Calculated properties

r²SCAN run on rhombohedral NaSr3RuO6 (R-3c) finished: density = 5.20 g/cm³, energy above competing phases = -86 meV/atom, cohesive energy = 5.14 eV/atom
r²SCAN+rVV10 run on orthorhombic Er2CoSn6 (Cmmm) finished: density = 8.77 g/cm³, energy above competing phases = 16 meV/atom, states at Fermi level = 0.38 per eV per atom
r²SCAN+rVV10 run on AgAuTe2Se2 (P2/c) finished: shear modulus = 19 GPa, Young's modulus = 49 GPa
the study of doping limits (r²SCAN, against HSE06's band edges) run on NdTa3O9 (P21/m) finished: n-type doping limit below the conduction-band bottom = 0.12 eV, p-type doping limit above the valence-band top = 2.17 eV